- bixbyite In2O3, diffusion of the Y_In-V_In complex, q=-3: DFT (r2SCAN) migration energy (E_m) for three-dimensional transport 2.34 eV, energy of the highest-lying transition state in which the impurity atom moves 2.34 eV
- ordered zinc-blende In0.5Ga0.5As, diffusion of interstitial F, q=-1: RPA+ on r2SCAN's orbitals (remark: The lowest form's or the saddle's largest moves, in the smaller cell and then in HSE06, add up to over 0.8 Å, so HSE06's value is less sure; not checked against measurements) activation energy for migration in the (0 0 1) plane 0.69 eV
- AlN, diffusion of interstitial Si, q=0: CCSD(T) embedded in RPA+ (remark: this method missed its lab check) activation energy for migration in the (0 0 1) plane 0.66 eV
- ZnO, Cu migration by the interstitial mechanism, wurtzite, charge +1: RPA+ on HSE06's orbitals (remark: this method missed its lab check) activation energy for migration in the (0 0 1) plane 0.33 eV